First-principles data

Crystal  System  Method  Remark  Average QTAIM charge of the O atoms directly bonded to it before the impulse [e]
amorphous HfO2 slab, bare before O was replaced by 2 F at 7.5 per nm²  recoil ejection of HfF from the surface, kick away from the surface along its normal, on HfF as a whole, 1 Hf-O and 5 Hf-F anchoring bonds, Hf 2.21 Å below the topmost atom, 1.19 nm² cell, 0 K  r²SCAN  a learned potential made the glass  -1.28